We ran ωB97X-D3(BJ) on the gas-phase ligand-exchange TS for WO2Cl2 + AlH(CH3)2 → WH(O)2Cl + Al(CH3)2Cl (singlet pathway, elementary step 2 of 2) and found that its W–Cl distance (bond broken in the reaction) is 2.63 Å, its Mayer bond order of the reaction's scissile W–Cl bond is 0.41, its Al–H distance (bond broken in the reaction) is 2.19 Å, its Mayer bond order of the reaction's scissile Al–H bond is 0.11, its d(W–H) for the bond formed by the reaction is 1.73 Å and its Mayer bond index of the W-H bond that the reaction creates is 0.82.
When the TS of the protolysis WCl5F(g) + HF(g) → WCl4F2(g) + HCl(g) (reaction path with 2S+1 = 1) is calculated with ωB97X-D3(BJ), the breaking W–Cl bond length is 2.71 Å, the Mayer bond order of the breaking W–Cl bond is 0.52, the breaking H–F bond length is 1.21 Å, the Mayer bond order of the breaking H–F bond is 0.36, the d(W–F) of the forming bond is 2.12 Å and the Mayer bond order (MBO) of the W–F bond being formed is 0.53.
We ran ωB97X-D3(BJ) on the association complex formed by WH2Cl3 and AlH3 in the gas phase before they exchange ligands to yield WH3Cl2 and AlH2Cl (calculated as a doublet) and found that its W–Cl distance (bond broken in the reaction) is 2.28 Å, its Mayer bond order of the reaction's scissile W–Cl bond is 1.15, its Al–H distance (bond broken in the reaction) is 1.73 Å, its Mayer bond order of the reaction's scissile Al–H bond is 0.42, its d(W–H) for the bond formed by the reaction is 1.85 Å and its Mayer bond index of the W-H bond that the reaction creates is 0.49.
When the transition state of the gas-phase protolysis W(NH2)3Cl3 + NH3 → W(NH2)4Cl2 + HCl (singlet path, step 1 of 2) is calculated with ωB97X-V, the W–Cl distance (bond broken in the reaction) is 3.20 Å, the Mayer bond order of the reaction's scissile W–Cl bond is 0.39, the H–N distance (bond broken in the reaction) is 1.03 Å, the Mayer bond order of the reaction's scissile H–N bond is 0.88, the d(W–N) for the bond formed by the reaction is 2.25 Å and the Mayer bond index of the W-N bond that the reaction creates is 0.59.